Computed values

an isolated pair of neutral Al and Fe atoms (lowest electronic state found, spin-unrestricted) was studied in scalar-relativistic r2SCAN (remark: spin-contaminated, so the true ground state's may differ), where its twice the total spin projection (2S_z) at 1.6 Å equals 3, its twice the total spin projection (2S_z) at 1.8 Å equals 3, its twice the total spin projection (2S_z) at 2 Å equals 3 and its twice the total spin projection (2S_z) at 2.2 Å equals 3.